Nb4Li3 [P6/mmm] by PBEsol (remark: doubtful) → density of states within about 0.2 eV of the Fermi energy 1.038 states/eV per atom
β-Si$_{3}$N$_{4}$ [P6$_{3}$/m, no. 176], +2.25% shear deformation between [0001] and [1$\bar{1}$00] by GFN1-xTB (tight binding) → elastic strain energy 1.281 meV per atom, shearing stress 1.608 GPa
TiPtAg [P4/nmm, no. 129] by HSE12s → density of states within about 0.2 eV of the Fermi energy 0.323 states/eV per atom
NaMg$_{3}$ZnPAs$_{2}$ [Pmm2, no. 25] by LAK (remark: doubtful: it includes the strain energy of another functional's geometry) → heat of formation -0.5 eV per atom
O1-NiO$_{2}$ [P$\bar{3}$m1, no. 164], +0.8% [1$\bar{1}$00] uniaxial strain by vdW-DF2 (remark: doubtful: it relaxed to a cell whose proportions differ from the given one's by over 8%) → lowest zone-center optical phonon frequency (negative if imaginary) 450.9 cm⁻¹
CdHg$_{3}$Zn$_{4}$Se$_{8}$ [P3m1, no. 156] by r2SCAN → lowest zone-center optical phonon frequency (negative if imaginary) 14.35 cm⁻¹
Al2PSb [R3m] by optB88-vdW → calculated band gap 0.5 eV
antiperovskite Ni$_{3}$ZnC, under biaxial strain of +1.6% in the (001) plane by LDA → density of states within about 0.2 eV of the Fermi energy 0.932 states/eV per atom, elastic strain energy 7.443 meV per atom, mean in-plane normal stress in the tension-positive convention 7.191 GPa
Rh6CuNiAl4 [I4/mmm] by r2SCAN → lowest zone-center optical phonon frequency (negative if imaginary) 95.73 cm⁻¹
La$_{5}$LiS$_{8}$ [I$\bar{4}$, no. 82] by r2SCAN → heat of formation -2.4 eV per atom
ScCu$_{3}$AuSn [R3m, no. 160] by PBEsol → heat of formation -0.3 eV per atom
Pb$_{4}$Bi$_{2}$O [I4/mmm, no. 139] by PBEsol → calculated band gap 0.0 eV
Ta$_{2}$NbRu [P4/mmm, no. 123] by HSE06 → lowest zone-center optical phonon frequency (negative if imaginary) 124.0 cm⁻¹
RbIF$_{6}$ [R$\bar{3}$m, no. 166] by r2SCAN → mass per unit volume 3.839 g cm⁻³, mean nearest-neighbour (NN) spacing 2.118 Å, lattice parameter a 7.892 Å, mean distance d$_{avg}$ of the 6 nearest atoms from the I site 1.996 Å
SrCu$_{2}$Te$_{2}$ [I4/mmm, no. 139], -2.4% [100] uniaxial strain by BLYP → calculated band gap 0.4 eV
MgLaAg$_{2}$Ga$_{2}$ [P$\bar{3}$m1, no. 164] by r2SCAN → mass per unit volume 6.798 g cm⁻³, mean nearest-neighbour (NN) spacing 2.768 Å, lattice parameter a 4.481 Å, lattice constant c 7.282 Å, mean distance d$_{avg}$ of the 10 nearest atoms from the Ga site 2.977 Å
RhPt$_{2}$Zn$_{4}$ [I4/mmm, no. 139] by LAK (remark: doubtful) → density of states within about 0.2 eV of the Fermi energy 0.297 states/eV per atom
TaPt$_{3}$ [Fmmm, no. 69] by vdW-DF2 → density of states within about 0.4 eV of the Fermi energy 0.511 states/eV per atom
MnW$_{3}$V$_{8}$ [P$\bar{4}$m2, no. 115] by PBEsol → density of states within about 0.4 eV of the Fermi energy 0.821 states/eV per atom, spin polarisation in the vicinity of the Fermi level 28.65 %, Hill shear modulus 85.25 GPa, E$_{Hill}$ 226.8 GPa, maximum zone-centre phonon frequency ω$_{max}$ of the modelled cell 452.8 cm⁻¹, largest single-site spin moment (m$_{max}$) 2.449 μB
Sn$_{3}$Pb$_{6}$Si [R3m, no. 160] by rev-vdW-DF2 → atomic volume 40 Å3/atom
Ca$_{2}$FeO$_{3}$ [Immm, no. 71] by LDA → net magnetic moment μ 0.4 μB/atom
AgGa$_{2}$AsS$_{2}$ [I$\bar{4}$m2, no. 119] by PET-MAD-S 1.6 (machine-learned potential) → atomic volume 22 Å3/atom
Cs$_{3}$LaIn$_{2}$S$_{6}$ [Cm, no. 8] by PBEsol → K$_{0}$ 42 GPa
C$_{3}$Ge$_{2}$Si [Imm2, no. 44] by PBEsol → lowest zone-center optical phonon frequency (negative if imaginary) 177.1 cm⁻¹, average κ$_{L}$ at 300 K 114.0 W m⁻¹ K⁻¹, κ$_{l}$,avg (300 K, no isotope scattering) 142.4 W m⁻¹ K⁻¹
Sc$_{2}$AsPSe$_{8}$ [C2, no. 5] by r2SCAN+D3(BJ) (remark: doubtful) → m$_{h}$* (harmonic average over directions) 0.605 m_e
K$_{3}$Li$_{3}$P$_{2}$ [R$\bar{3}$m, no. 166] by r2SCAN → heat of formation -0.6 eV per atom
full-Heusler HfNi2Sn [Fm-3m] by GAM → density of states within about 0.2 eV of the Fermi energy 0.513 states/eV per atom, avg. Fermi velocity v$_{F}$ 3.669 10⁵ m/s, orientationally averaged unscreened plasma frequency 3.655 eV, bulk resistivity × MFP, directional mean 15.56 10⁻¹⁶ Ω m²
Sr$_{2}$TlTaO$_{6}$ [Fm$\bar{3}$m, no. 225] by HSE06 → K$_{0}$ 155 GPa
Au$_{5}$Cu$_{3}$ [P4/mmm, no. 123] by EAM (force field) → atomic volume 15 Å3/atom
RhPtAl$_{2}$ [Pmmm, no. 47] by MACE-MPA-0 (machine-learned potential) → lowest zone-center optical phonon frequency (negative if imaginary) 76.45 cm⁻¹
AsTe2 [P-3m1] by HSE06 → calculated band gap 0.0 eV
KGaSiS$_{4}$ [I$\bar{4}$, no. 82] by HSE06 → lowest zone-center optical phonon frequency (negative if imaginary) 78.34 cm⁻¹